Calculated properties

| Formula | Space group | System | Theory | Mean Bader charge per atom for 2 O atoms lying 3.2 Å from the defect center [e] | q<sub>Bader</sub>(O) for one atom 3.3 Å from the defect center [e] | q<sub>Bader</sub>(O) for one atom 3.8 Å from the defect center [e] | Mean Bader charge per atom for 2 O atoms lying 3.9 Å from the defect center [e] | Mean Bader charge per atom for 2 O atoms lying 4.0 Å from the defect center [e] | q<sub>Bader</sub>(O) for one atom 4.1 Å from the defect center [e] |
|---|---|---|---|---|---|---|---|---|---|
| alpha-quartz SiO2 | P3221 | S on O's site next to a vacancy of O, charge 0 | r2SCAN meta-GGA | -1.62 | -1.62 | -1.61 | -1.61 | -1.62 | -1.62 |